Simulation summary

Q: What does r2SCAN give for Ir₃NiB₃ (R3̄, no. 148)?
A: The a-axis length is 6.245 angstrom and the c-axis length is 13.62 angstrom.